Computed values

At the MVS level, the P_Si defect (site 8 of 8) in Si₄CGe₃ (Pmm2) (x_P = 6.25%) shows a N(E) within ~0.4 eV of EF of 0.107 states/eV per atom.

At the DFT (PBEsol) level, the Ge_Si defect (site 1 of 3) in La₂Pt₃AgSi₄ (P4̄m2) (x_Ge = 12.5%) shows a N(E) within ~0.4 eV of EF of 0.439 states/eV per atom.

According to DFT (r2SCAN), La₂Cu₃Pd₃Ni₄ (Cmmm) has a N(E) within ~0.4 eV of EF of 0.702 states/eV per atom and a ΔH_mix relative to LaPd₃Ni₂ (P6/mmm) and LaCu₃Ni₂ (P6/mmm) of -26.42 meV per atom.

At the DFT (r2SCAN) level, PdPtAs₄ (P2₁/c) shows a N(E) within ~0.4 eV of EF of 0.124 states/eV per atom.

According to rMS-RPBEl, the V_Mg[0] defect in Mg₃PtPd₂Zn₃ (P6̄2m) (27-atom simulation cell) has a N(E) within ~0.4 eV of EF of 0.337 states/eV per atom.

At the DFT (r2SCAN) level, fluorite-type PtSn₂ shows a N(E) within ~0.4 eV of EF of 0.325 states/eV per atom.

According to optPBE-vdW, the Ti_Hf defect in Co₂HfSi₂ (I4/mmm) (on 1 of 5 sublattice sites) has a N(E) within ~0.4 eV of EF of 0.570 states/eV per atom.

According to hybrid DFT (HSE06), the Ir_Ru defect in YRu₂Ga₂B (P4/mmm) (on 1 of 8 sublattice sites) has a N(E) within ~0.4 eV of EF of 0.244 states/eV per atom.

According to DFT (PBEsol), the Zrᵢ[0] defect in Zr₄GaSnN₂ (P6̄m2) (32-atom simulation cell) has a N(E) within ~0.4 eV of EF of 0.474 states/eV per atom.

According to DFT (PBEsol), the V_In[0] defect in CoNiInSb (Pmma) (32-atom simulation cell) has a N(E) within ~0.4 eV of EF of 0.747 states/eV per atom, a spin polarisation in the vicinity of the Fermi level of -31.61 %, a net spin magnetisation per cell of 6.303 Bohr magnetons and a maximum atom-resolved spin moment of 1.035 Bohr magnetons.

At the r2SCAN+SOC level, the V_Nb[0] defect in Nb₃W (R3̄m) (32-atom simulation cell) shows a N(E) within ~0.4 eV of EF of 1.018 states/eV per atom.

According to DFT (PBEsol), the Ni_Sb[0] defect in NiSbO₂ (C222₁) (32-atom simulation cell) has a N(E) within ~0.4 eV of EF of 0.320 states/eV per atom, a spin polarisation in the vicinity of the Fermi level of -39.38 %, a net spin magnetisation per cell of 11.03 Bohr magnetons and a maximum atom-resolved spin moment of 1.269 Bohr magnetons.

According to hybrid DFT (HSE06), O substituting for C (site 2 of 4) in NbTi5C6 (P2/m) (1 in 24) has a N(E) within ~0.4 eV of EF of 0.174 states/eV per atom.

At the DFT (r2SCAN) level, SrPt₃Ga₂ (P6/mmm) shows a N(E) within ~0.4 eV of EF of 0.273 states/eV per atom.

At the SOGGA11 level, SrAu₁₀Zn₂ (P1̄) shows a N(E) within ~0.4 eV of EF of 0.291 states/eV per atom.

At the DFT (LDA) level, the Ga_Ir defect (site 1 of 2) in NbIr (Pmma) (on 1 of 12 sublattice sites) (remark: doubtful: the average over energy may be far from the value at the Fermi level itself, and can even change the other way) shows a N(E) within ~0.4 eV of EF of 0.813 states/eV per atom.

At the OFR2 level, AgBi₂SbTe₄ (I4/mmm) shows a N(E) within ~0.4 eV of EF of 0.485 states/eV per atom.

According to hybrid DFT (HSE06), a neutral Ga vacancy in Zr10Ga3Sb3 (P-62m) (32-atom cell) has a N(E) within ~0.4 eV of EF of 0.535 states/eV per atom.

At the DFT (r2SCAN) level, S substituting for Te in Sc2TeSe (R3m) (1 in 7) shows a N(E) within ~0.4 eV of EF of 0.473 states/eV per atom.

According to hybrid DFT (HSE06), a neutral C-on-Si antisite (site 2 of 6) in SnSi6C (P3m1) (32-atom cell) (remark: doubtful) has a N(E) within ~0.4 eV of EF of 0.121 states/eV per atom.

According to DFT (PBEsol), MgSc2Zn (P4mm) has a N(E) within ~0.4 eV of EF of 0.984 states/eV per atom.

At the OFR2 level, CeNiSi₄ (Cmcm) (remark: doubtful: the average over energy may be far from the value at the Fermi level itself, and can even change the other way) shows a N(E) within ~0.4 eV of EF of 0.672 states/eV per atom.

According to hybrid DFT (HSE06), TaRuRhGa (I4̄m2) has a N(E) within ~0.4 eV of EF of 0.221 states/eV per atom.

At the rMS-RPBEl level, a neutral Pt-on-Bi antisite in Pt5SiBi (P4/mmm) (28-atom cell) (remark: doubtful: the average over energy may be far from the value at the Fermi level itself, and can even change the other way) shows a N(E) within ~0.4 eV of EF of 0.499 states/eV per atom.

According to DFT (r2SCAN), the Oᵢ[0] defect in UWB₄ (Cmmm) (24-atom simulation cell) has a N(E) within ~0.4 eV of EF of 0.506 states/eV per atom, a spin polarisation in the vicinity of the Fermi level of 29.09 % and a maximum atom-resolved spin moment of 1.704 Bohr magnetons.

At the MGGAC level, ScFe₄As₂ (P4₂/mnm) shows a N(E) within ~0.4 eV of EF of 0.606 states/eV per atom, a spin polarisation in the vicinity of the Fermi level of -37.45 % and a maximum atom-resolved spin moment of 2.540 Bohr magnetons.

According to DFT (r2SCAN), the V_Nb[0] defect (next to 12 Nb and 2 Ru) in Nb₄Ru (P1̄) (35-atom simulation cell) has a N(E) within ~0.4 eV of EF of 0.813 states/eV per atom.

According to DFT (r2SCAN), NiTeO (P4/nmm) has a N(E) within ~0.4 eV of EF of 0.686 states/eV per atom.

According to DFT (r2SCAN), the Co_Pd[0] defect in Co₂Pd (P6̄2m) (36-atom simulation cell) has a N(E) within ~0.4 eV of EF of 0.792 states/eV per atom, a spin polarisation in the vicinity of the Fermi level of -65.51 %, a net spin magnetisation per cell of 50.21 Bohr magnetons and a maximum atom-resolved spin moment of 2.035 Bohr magnetons.

At the TM level, the Ca_Mg defect in Mg₂ScPd (Cmcm) (on 1 of 12 sublattice sites) shows a N(E) within ~0.4 eV of EF of 0.671 states/eV per atom.

According to HISS, Ca10LiIn (P-1) (remark: doubtful) has a N(E) within ~0.4 eV of EF of 0.770 states/eV per atom.

At the HSEsol level, Sc₂Mn₃Al (R3̄m) shows a N(E) within ~0.4 eV of EF of 0.526 states/eV per atom.